{"formula": "YAu2Ga2", "sg": "I4/mmm", "case": "Zn substituting for Ga, 1 in 10", "xc": "WC", "density of states within about 0.4 eV of the Fermi level [states/eV per atom]": 0.464}
{"formula": "magnesium chromium oxide (MgCrO4)", "sg": "No. 12", "case": "P substitutional on O (site 3 of 5), substituted fraction x = 1/32", "xc": "LDA", "remark": "doubtful: it includes the strain energy of another functional's geometry", "substitution energy [eV]": 4.8}
{"formula": "Zn2SeO3", "sg": "No. 224", "xc": "PBEsol", "energy of formation [eV/atom]": 0.0}
{"formula": "tantalum iridium ruthenium silicide (Ta2IrRu5Si4)", "sg": "No. 139", "xc": "r2SCAN", "transverse speed of sound in a polycrystal [km/s]": 2.994, "elastic Debye temperature [K]": 419.4}